Simulation summary

Task: estimate the hybrid DFT (HSE06) result for the (010) surface of Ga5P4Sb [Cm] (3.9 Å film).
Answer: computed minimum direct band gap 2.529 eV

Task: estimate the r2SCAN+SOC result for the (110) surface of MnPd4 [I4/m] (4.3 Å film) (remark: not the ground state).
Answer: surface energy γ 1.9 J m⁻²

Q: What does DFT (r2SCAN) give for Hf5TiTe6 [P-62m]?
A: The formation energy per atom is -0.8 eV/atom.

Q: What does r2SCAN-L give for a Ti atom occupying an Y lattice site in Y2Pt2Pd4B [I4/mmm] (Ti doping level: 12.5%)?
A: The DOS within ~0.4 eV of EF is 0.497 states/eV per atom.

Q: What does HISS give for BaSr3Pd [Pm-3m]?
A: The Poisson's ratio (Hill) is 0.258.

Task: estimate the PET-OMAD-S (machine-learned potential) result for Br substituting for S in Cd2Hg2SSe3 [Pm] (1 in 4).
Answer: substitutional energy -0.2 eV

Task: estimate the DFT (LDA) result for As substituting for Sc in wolframite-type ScTaO4 [P2/c] (1 in 4) (remark: doubtful: it includes the strain energy of another functional's geometry).
Answer: substitutional energy 7.8 eV

Task: estimate the DFT (r2SCAN) result for the BaMg2AgGa (100) surface [I4mm] (thickness t = 4.7 Å).
Answer: workfunction 2.5 eV